DFT results

- Sc7ZrO4 (space group R3m): r2SCAN volume 15.6 Å³ per atom
- thallium rhodium sulfide TlRh5S8 (space group #2): r2SCAN volume 18.8 Å³ per atom
- LaAsS (space group #62), temperature: 300: Boltzmann equation in PET-MAD, on a structure that the potential relaxed and DFT didn't wave-like tunneling fraction of κ_L at 300 K from the Boltzmann transport equation with a machine learning potential 4.38 %, four-phonon scattering rate normalized to the total rate for heat-carrying phonons at 300 K (BTE with MLP force constants) 5.9 %, κ-weighted median phonon MFP (MLIP, BTE, 300 K) 17.9 nm, a-axis lattice thermal conductivity at 300 K (BTE, machine-learned potential) 4.06 W/(m·K), phononic thermal conductivity κ_ph parallel to the crystallographic b axis at 300 K from the BTE with a machine learning potential (MLP) 4.58 W/(m·K), MLIP-based BTE lattice thermal conductivity along c at 300 K 2.35 W/(m·K)
- iron tin sulfide Fe3Sn2S2 (space group #166): r2SCAN formation energy from the elements -0.20 eV atom⁻¹
- rutile NbO2: r²SCAN+rVV10 formation energy from the elements -2.80 eV atom⁻¹ [measured: formation enthalpy = -797 kJ/mol (rutile type)]
- wurtzite SiC: G0W0@r²SCAN minimum vertical band gap from one-shot GW with spin-orbit coupling 5.40 eV, lowest direct bandgap relative to the fundamental bandgap (one-shot GW with spin-orbit interaction) 1.89 eV
- Cu2ZnGeO4 (space group #10): r2SCAN volume 11.0 Å³ per atom
- magnesium manganese selenide MgMnSe2 (space group #115), (112)-oriented surface: r2SCAN VBM depth below vacuum 5.89 eV
- lutetium molybdenum oxide Lu2Mo2O7 (space group #88): r²SCAN+U, quasi-harmonic to first order average linear thermal expansion coefficient at 300 K (r2SCAN+U) 12.1 ppm/K, r²SCAN+U average coefficient of linear thermal expansion between 300 and 1000 K 13.2 ppm/K, thermodynamic Grüneisen parameter at 300 K from r2SCAN with a Hubbard U correction 2.67, r2SCAN+U thermal pressure coefficient at 300 K 7.16 MPa/K
- LaSiSb (space group #63): r2SCAN shear elastic modulus 44 GPa, Young's modulus of elasticity 109 GPa
- Hg2PoSe (space group #122): r²SCAN+rVV10 volume 33.2 Å³ per atom
- indium sulfide InS (space group #58), temperature: 300, bands: hse06, carriers: electrons, doping: 19: AMSET without the carriers' screening of phonons (r²SCAN's bands fitted to HSE06's, with spin-orbit coupling) S (AMSET, n_e = 10¹⁹ cm⁻³, T = 300 K) -216 μV K⁻¹, (S²σ)_max (n-type, T = 300 K, AMSET) 4.4 μW/(cm K²), AMSET power factor at 300 K and optimal electron doping along the most favourable axis 6.6 μW/(cm K²), thermoelectric power factor (PF) anisotropy ratio, best/worst axis, with electron doping optimised for the best axis (AMSET, T = 300 K) 2.5, maximum figure of merit zT under electron doping at 300 K using an assumed lattice thermal conductivity 0.12
- intermetallic YSc2Zr (space group #166), spin-orbit: if heavy: isotropic Eliashberg theory in r²SCAN T_c from the isotropic Eliashberg equations using r2SCAN with any SOC correction applied 8.3 K
- Ce2Lu10Pt3Al2Sn7O42 (space group #164): r2SCAN bulk modulus K 199 GPa
- barium cadmium arsenide Ba2CdAs2 (space group #6), (100)-oriented surface: r2SCAN (remark: may be polar) specific surface energy 0.53 J/m²
- NaSi2N3 (space group #36): r²SCAN+rVV10 magnetic moment per atom 0.00 Bohr magnetons per atom
- magnesium zinc selenide MgZnSe2 (space group #26): r²SCAN+rVV10 magnetic moment per atom 0.00 Bohr magnetons per atom
- intermetallic NiRu3Al4 (space group #123), spin-orbit: if heavy: r2SCAN ρ(300 K) for 8 nm × 8 nm wire (r2SCAN, SOC-corrected where applicable) 14.5 μΩ·cm
- lanthanum niobium sulfide LaNb3S6 (space group #182), (0001)-oriented surface: r²SCAN+rVV10 specific surface energy 1.13 J/m²
- magnesium bismuth nitride Mg3BiN (space group #194), temperature: 600, bands: hse06, carriers: holes, doping: 19: derived from AMSET without the carriers' screening of phonons (r²SCAN's bands fitted to HSE06's, with spin-orbit coupling), and from the phonons' Boltzmann equation (r²SCAN+rVV10) p-type zT_max at 600 K with κ_lat extrapolated from 300 K 0.19
- Ir2SnSb4Te (space group #58), temperature: 900, doping: 20: r²SCAN with spin-orbit coupling transport effective mass of electrons for n = 10²⁰ cm⁻³ at 900 K 0.83 m_e, maximum n-type power factor at 900 K (τ = 10 fs) 20.1 μW/(cm K²), peak thermoelectric power factor (PF) for electrons along the most favorable axis at 900 K with a constant relaxation time of 10 fs 22.4 μW/(cm K²), hole conductivity effective mass m*_c (p = 10²⁰ cm⁻³, T = 900 K) 0.37 m_e, power factor S²σ at optimal hole doping at 900 K for a relaxation time of 10 fs 5.7 μW/(cm K²), maximum p-type power factor along the best axis at 900 K (τ = 10 fs) 6.3 μW/(cm K²)
- V5ReN3 (space group Cm): r2SCAN magnetic moment per atom 0.00 Bohr magnetons per atom
- beryllium aluminum chromium selenide BeAlCrSe4 (space group #74), (110)-oriented surface: PBEsol (remark: may be polar) specific surface energy 0.63 J/m²
- wurtzite AlP (space group P63mc), carriers: electrons: full matrix elements in PBEsol, on HSE06's bands electron mobility μ_e (full matrix elements) 310 cm²/Vs